Task: estimate the rev-vdW-DF2//r²SCAN+rVV10 result for EtI adsorbed on hydroxylated monoclinic ZrO2(-111), with 4.5 bridging OH per nm² (molecular adsorption, coverage 0.75 nm⁻²) (remark: not checked against measurements).
Answer: E_ads (negative for stable adsorption) -0.63 eV

Task: estimate the PBEsol on rescaled r²SCAN geometries result for interstitial Cl in Mo [Im-3m] (most stable site, Cl taken from Cl2 gas) (remark: not checked against measurements).
Answer: solution energy without ZPE correction 5.78 eV and energy of dissolution (r2SCAN ZPVE included) 5.84 eV

Q: What does r²SCAN ΔSCF give for an O atom (of a hydroxyl; neighbours Zn at 1.94 Å (which has 4 O), Zn at 2.12 Å (4 O), In at 2.32 Å (5 O); H at 0.995 Å; 0.99 Å from the defect) at interstitial H (charge -1; as a hydroxyl; nearest metals Zn at 2.3 Å, Zn at 2.4 Å, Ga at 3.0 Å, In at 3.0 Å and Zn at 3.0 Å) in a-InGaZnO4 (low density, 5.53 g/cc) (remark: a learned potential made the glass; metals trap two of the electrons, and in HSE06 such forms are almost never as stable as charge +1; includes a lasting rearrangement of the glass; without the cell's charged background, about 0.2 eV higher per unit of positive charge)?
A: The ΔE_B(O 1s) with respect to the pristine-film O average is 0.58 eV.

Q: What does rev-vdW-DF2//r²SCAN+rVV10 give for the reaction O-H* + SiMe2(nBu)(NMe2) → O-SiMe2(nBu)* + HNMe2 (SiMe2(nBu)(NMe2) = butyl(dimethylamino)dimethylsilane) on amorphous HfO2 surface bearing 6.7 OH groups per nm² (1.19 nm² surface unit cell) (remark: r2SCAN+rVV10 missed its lab check on barriers; one patch of a glass that a learned potential made)?
A: The transition-state level, with the zero of energy at the separated reactants is -0.18 eV.

Task: estimate the optB88-vdW//rev-vdW-DF2 result for the reaction CpH* → (Cp)* + H* on Si-terminated MnP-type RhSi(011) (axes b < a < c) (remark: not checked against measurements).
Answer: reaction energy with each species adsorbed separately 0.42 eV

Q: What does PBE0-D3(BJ)//ωB97X-D3(BJ) give for the gas-phase dissociative electron attachment e⁻ + Sn(vinyl)4 → Sn(vinyl)3⁻ + C2H3 (remark: not checked against measurements)?
A: The thermochemical threshold E_th(0 K) is 1.26 eV.

Task: estimate the rev-vdW-DF2 result for the band of the N-H stretch of NH bonded to two Si (9 modes per cell) on β-Si3N4(0001) with 6.0 F and 6.0 NH per nm² (1.5 nm² supercell).
Answer: d_avg of the bonds involved in the stretching mode 1.023 Å

Q: What does r²SCAN-D4//ωB97X-D3(BJ) give for the gas-phase dissociation SiMe(SiH3) → Si(SiH3) + CH3 (remark: not checked against measurements)?
A: The bond dissociation energy (BDE) at 0 K is 2.82 eV.